Simulation summary

Crystal  System  Method  Remark  Harmonic frequency [cm^-1]
SiO₂(101) (α-cristobalite, 4.9 single silanols/nm²)  band of the O-H stretch of OH bonded to Si (one mode per cell) at the reacting site after the step O-Ru(C5H5)* + H2O → O-Ru(OH)* + CpH (earlier: RuCp2 binds at O-H and loses Cp as CpH), 1.6 nm² surface cell  rev-vdW-DF2  such values missed their lab check in r2SCAN+rVV10; the product may have lower forms  3675